| Crystal | System | Functional | Remark | Trap energy ET − EV for the +1/0 transition, with respect to the a-Si3N4 valence band [eV] | Trap energy ET − EV for the 0/-1 transition, with respect to the a-Si3N4 valence band [eV] |
|---|---|---|---|---|---|
| N vacancy near the interface of SiO2 on Si3N4 | at a depth of 5.0 Å in amorphous Si3N4 from interface 2, 3-fold coordinated by Si | HISS | one site in one model; a metastable level in HSE06; the same calculation in HSE06 missed its lab check | 2.52 | 1.44 |